Compound; Space group; Theory; Formation energy with respect to competing phases [meV/atom]; N(E_F) [per eV per atom]
orthorhombic Ni₂Th₂CmN₅; Immm; r2SCAN meta-GGA; 20; 0.26